{"compound": "In on Hf's site near the interface of amorphous HfO2 on amorphous In2O3", "system": "1.3 Å into the amorphous HfO2 from interface 1, at a site bonded to 6 O", "method": "DFT-HSE06", "remark": "one site in one model; involves a charge at which the stack's own anions bond to each other; not converged with the cell's size; this method missed its lab check", "trap energy ET − EV for the +1/-1 transition, with respect to the a-In2O3 valence band [eV]": 1.60, "EC − Et (+1/-1, a-In2O3) [eV]": 0.44, "trap energy ET − EV for the +1/-1 transition, with respect to the a-HfO2 valence band [eV]": 1.89, "EC − Et (+1/-1, a-HfO2) [eV]": 3.67}